Calculated properties

| Crystal | Symmetry | Case | Method | Result |
|---|---|---|---|---|
| BaTaS3(10-10) surface | P63/mmc | 17.7 Å thick | PBEsol | mean distance to the nearest neighbour 2.630 Å; distance between the film's outermost nuclei 15.90 Å; shortest distance between two atoms 2.452 Å |
| BaTaSbO6(11-20) surface | P312 | 10.7 Å thick | PBEsol | theoretical smallest direct gap 2.563 eV |